DFT results

Compound; Space group; System; experiment; Functional; Remark; Result
C54 titanium disilicide; -; ε_[001] = -0.5%, uniaxial; -; PBE; -; "longest distance from Ti to its first shell of neighbours 2.784 Å; mean transverse strain 0.073 %"
ordered Sn₀.₅Si₀.₅O₂; C2, No. 5; -; -; HSE06; -; computed band gap 4.85 eV
Mg2CdZnO4; P3m1; P3m1 order with 30% unlike pairs; -; PBE; -; computed band gap 0.79 eV
scandium gallium nitride Sc₅GaN₆; P-6m2, No. 187; -; -; PBEsol; without LO-TO splitting; top optical phonon 683 cm⁻¹
TaMoS2Se2; P-6m2; -; -; r2SCAN; -; density of states within about 0.2 eV of the Fermi level 0.419 states/eV per atom
ordered PbSe₀.₂₅Te₀.₇₅; R-3m, No. 166; ε_[11-20] = -3%, uniaxial; -; PET-MAD-S 1.6 (machine-learned potential); -; "energy relative to the unstrained cell 3.573 meV/atom; uniaxial stress, positive in tension -1.107 GPa"
In₂Na₂GeS₆; Cc, No. 9; ε_[100] = +2.25%, uniaxial; -; PET-OMAD-S (machine-learned potential); -; "energy relative to the unstrained cell 0.557 meV/atom; uniaxial stress, positive in tension 0.361 GPa"
tantalum niobium oxide TaNbO₅; Cmcm, No. 63; -; -; PBE; doubtful: it includes the strain energy of another functional's geometry; energy of formation -2.67 eV per atom
lutetium scandium aluminum oxide Lu₂ScAlO₆; P4/mmm, No. 123; -; -; PW91; -; volume 11.3 Å³ per atom
indium aluminum nitride InAl₂N₃; Cmc2₁, No. 36; -; -; HSE06@PBE; -; computed band gap 3.31 eV
4H-SiC; P63mc; -2.4% biaxial strain in the (0001) plane, other dimensions held; unstrained SiC (4H, P63mc): electron mass 0.36 m_e (300 K); PBE; -; mean electron mass 0.35 electron masses
thulium nickel silicide Tm₂NiSi₃; P6/mmm, No. 191; -; -; PBE; -; "lattice constant a 7.895 Å; lattice constant c 3.973 Å"
cadmium tin sulfide CdSnS₂; R3m, No. 160; ε_[1-100] = -1.5%, uniaxial; -; PBE+D3(BJ); -; lowest optical phonon at the zone centre (negative if imaginary) 36.63 cm⁻¹
ordered WSnS₂.₅Te₁.₅; P3m1, No. 156; +1% biaxial strain in (0001), no Poisson relaxation; -; r2SCAN+D3(BJ); -; "density of states within about 0.4 eV of the Fermi level 0.222 states/eV per atom; energy relative to the unstrained cell 2.729 meV/atom; mean in-plane stress, positive in tension 1.913 GPa"
ordered Mg₀.₅Zn₀.₅O; P-4m2, No. 115; (100) biaxial strain, ε = +1.2%; -; PET-MAD-S 1.6+D3(BJ) (machine-learned potential); -; lowest optical phonon at the zone centre (negative if imaginary) 185.3 cm⁻¹
ordered Ba₀.₅Sr₀.₅TiO₃; R3m, No. 160; (0001) biaxial strain, ε = -1%; -; PET-MAD-S 1.6 (machine-learned potential); -; volume 12.3 Å³ per atom